First-principles data

formula & space group & theory & remark & ω$_{max}$(Γ) [cm⁻¹] \\
\hline
Au$_{3}$Co$_{2}$Ti$_{3}$ & P$\bar{6}$2m & PBEsol & without LO-TO splitting & 246 \\
InSn5 & Cmmm & PBEsol & doubtful: it relaxed to a cell whose proportions differ from the given one's by over 8%; without LO-TO splitting & 100 \\
Au8Ag3 & C2/m & PET-OMat-S (machine-learned potential) & without LO-TO splitting & 140 \\
MoHf$_{4}$Ge$_{3}$ & I4/mcm & PET-OMAD-S (machine-learned potential) & without LO-TO splitting & 271 \\
PbTe$_{3}$ & P4/nmm & PET-OMAD-S (machine-learned potential) & without LO-TO splitting & 133 \\
CuY$_{3}$O$_{6}$ & P$\bar{1}$ & SevenNet-l3i5 (machine-learned potential) & without LO-TO splitting & 605 \\
Pt$_{4}$Fe$_{3}$Ti$_{2}$ & C2/m & PBEsol & without LO-TO splitting & 265 \\
V$_{7}$Si & I4/mmm & PBEsol & without LO-TO splitting & 361 \\
Cs$_{2}$OsCl$_{6}$ (caesium hexachloroosmate) & Fm$\bar{3}$m & MACE-MPA-0 (machine-learned potential) & without LO-TO splitting & 313 \\
Pd$_{6}$Ca$_{2}$Si & R$\bar{3}$m & PET-OMat-S (machine-learned potential) & doubtful; without LO-TO splitting & 382 \\
Al$_{3}$CuCo & R3m & EAM (force field) & without LO-TO splitting & 294 \\
Y$_{3}$Ge$_{2}$ & P4/mbm & SevenNet-l3i5 (machine-learned potential) & without LO-TO splitting & 192 \\
Hf5NbIn2 & I4/mmm & PBEsol & without LO-TO splitting & 173 \\
Sr6InAl & I4/mmm & PET-OMat-S (machine-learned potential) & without LO-TO splitting & 137 \\
Li5CuO4 & P-1 & PBEsol & without LO-TO splitting & 622 \\
HfGeO$_{4}$ (hafnium germanate) & P4/nbm & PBEsol & without LO-TO splitting & 790 \\